| Formula | Space group | Case | Theory | Result | expt. |
|---|---|---|---|---|---|
| Hg3ZnS4 | I-42m | temperature: 600, bands: hse06, carriers: holes, doping: 19 | AMSET without the carriers' screening of phonons (r2SCAN's bands fitted to HSE06's, with spin-orbit coupling) | Seebeck coefficient calculated with AMSET at 600 K and a hole concentration of 10¹⁹ cm⁻³ 476 μV K⁻¹; peak thermoelectric power factor (PF) for holes calculated with AMSET at 600 K 15.8 μW/(cm K²); p-type PF_max (AMSET, best axis, 600 K) 16.0 μW/(cm K²); best-to-worst-axis S²σ ratio at 600 K from AMSET, at the hole concentration that maximises the best-axis S²σ 1.0; maximum p-type thermoelectric figure of merit at 600 K (assumed κL) 0.58 | - |
| Sr6YAl(BO3)6 | R-3, #148 | - | r2SCAN | phononic thermal conductivity κph parallel to the crystallographic a axis at room temperature from the BTE at the r2SCAN level 2.30 W m⁻¹ K⁻¹; b-axis lattice thermal conductivity at room temperature from the Boltzmann transport equation with r2SCAN 2.30 W m⁻¹ K⁻¹; c-axis κ_lat at room temperature from first-principles Boltzmann transport (r²SCAN) 2.57 W m⁻¹ K⁻¹; thermal-conductivity-weighted median phonon mean free path at room temperature from r2SCAN BTE calculations 24.4 nm; isotope-pure κph at room temperature, averaged over directions (BTE, r2SCAN) 2.41 W m⁻¹ K⁻¹; four-phonon scattering rate of heat-carrying phonons normalized to their total rate at room temperature (Boltzmann equation, r2SCAN functional) 8.8 % | - |
| HfTiNb2O6N2 | P-1, #2 | - | r2SCAN | average volume per atom 10.7 A^3/atom | - |
| BaCaLa2O2F6 | R3m, #160 | - | r2SCAN | formation energy -4.16 eV/atom | - |
| Pr4OsTl | F-43m | - | r2SCAN | bulk modulus K 59 GPa | - |
| AgBiO2 | R-3m | - | optB86b-vdW | average volume per atom 18.5 A^3/atom | - |
| Ga2Al3SeI9 | P1, #1 | - | r2SCAN | magnetic moment 0.00 μB/atom | - |
| zinc-blende cobalt mononitride | - | - | r2SCAN+rVV10, with independent particles | k_film(193 nm) 1.48; index of refraction of the film at 193 nm 1.17 | - |
| Ta2MoFe | Fm-3m | - | r2SCAN | maximum on-site magnetic moment 1.33 Bohr magnetons; magnetisation μ0M 0.00 T; magnitude of the spin polarisation P at the Fermi energy 0.00 %; energy gain of the FM state over the most stable alternative spin configuration -67 meV per magnetic atom | - |
| V3WN4 | P-6m2, #187 | (40-41)-oriented surface | r2SCAN | surface energy per unit area 2.99 J m-2 | - |
| La2O2(CO3) | Cmcm | - | r2SCAN | formation energy -3.03 eV/atom | - |
| PtSiS | R3m | temperature: 300 | Boltzmann equation in PET-MAD, on a structure that the potential relaxed and DFT didn't | wave-like tunneling fraction of κL at room temperature from the Boltzmann transport equation with a machine learning potential 0.22 %; 4ph share of the total scattering rate of heat-carrying phonons at room temperature (phonon BTE with an ML potential) 8.2 %; MFP below which phonons contribute 50% of κ_lat at room temperature (ML potential, BTE) 156.7 nm; a-axis lattice thermal conductivity at room temperature (BTE, machine-learned potential) 46.04 W m⁻¹ K⁻¹; BTE-calculated LTC along the b axis at room temperature using a machine-learning force field (MLFF) 46.04 W m⁻¹ K⁻¹; c-axis lattice thermal conductivity at room temperature from the Boltzmann transport equation with a machine-learned potential 19.61 W m⁻¹ K⁻¹ | - |
| KBeSb | P6_3/mmc, #194 | - | r2SCAN | formation energy -0.37 eV/atom | - |
| Ca2YCu2Si2S | R-3m, #166 | - | r2SCAN | 300 K resistivity of 8-nm-wide square nanowires from r2SCAN, corrected for spin-orbit interaction where applicable 32.0 μΩ cm; τ_Drude (300 K, r2SCAN, SOC-corrected where applicable) 16.7 fs; phonon contribution to the resistivity at 77 K from Ziman's formula with the r2SCAN functional and any spin-orbit coupling (SOC) correction 3.25 μΩ cm; plasma frequency (r2SCAN, with any SOC correction) 3.40 eV; temperature coefficient of the phonon-limited resistivity at room temperature (r2SCAN, with any spin-orbit correction) 0.382 % per K; ρ_max/ρ_min over crystal directions 96.73 | - |
| LaAsO | I4_1/amd, #141 | - | r2SCAN, with independent particles | k_film(193 nm) 1.82; index of refraction of the film at 193 nm 1.91; thickness needed to block 193 nm light to OD 3 58 nm | - |
| NbP2 | Cmc21 | (010) surface | r2SCAN | surface energy per unit area 1.09 J m-2 | - |
| ScSnP2 | R-3m, #166 | (10-14)-oriented surface | r2SCAN | E_vac − EF 4.36 eV | - |
| Sm11Ni4In9 | Cmmm | - | r2SCAN+rVV10 | formation energy -0.61 eV/atom | - |
| MoSBr | F-43m, #216 | - | HSE06 | calculated energy band gap 1.79 eV | - |
| Sr3TlGa4Al3Ge16 | P-43n, #218 | - | r2SCAN | magnetic moment 0.00 μB/atom | - |
| MgTiVCo2Sb3 | P3m1, #156 | temperature: 300 | Boltzmann equation in PET-MAD, on a structure that the potential relaxed and DFT didn't | direction-averaged lattice thermal conductivity at room temperature from the phonon BTE with a machine-learning interatomic potential 2.86 W m⁻¹ K⁻¹; highest principal lattice thermal conductivity at room temperature from the Peierls–Boltzmann equation with a machine-learned force field 3.30 W m⁻¹ K⁻¹; smallest eigenvalue of κ_lat (ML potential, phonon BTE, T = 300 K) 1.98 W m⁻¹ K⁻¹; lattice thermal conductivity anisotropy ratio κ_max/κ_min at room temperature (BTE, machine-learned potential) 1.67; mean phonon thermal conductivity κph at room temperature for isotopically pure material (Boltzmann transport, machine-learned force field) 2.88 W m⁻¹ K⁻¹; MLIP-BTE average phonon linewidth normalized by frequency at room temperature 1.74 % | - |
| Td-molybdenum ditelluride | - | - | r2SCAN+rVV10 | crystal density 7.46 g/cc; decomposition energy ΔEd (compound minus competing phases) 15 meV/atom; cohesive energy Ec 3.96 eV/atom; DOS at the Fermi level 0.22 per eV per atom | MoTe2 (2H (α), P63/mmc): density = 7.8 g/cm³; MoTe2 (P63/mmc): cohesive energy = 4.05 eV per atom (heats of formation) |
| stalderite (TlCuZn2As2S6) | - | (301)-oriented surface | r2SCAN | surface energy per unit area 0.42 J m-2 | - |
| cubic thulium dihydride | - | - | r2SCAN | formation energy -0.80 eV/atom | formation enthalpy = -53.8 kcal/mol (from dissociation pressures) |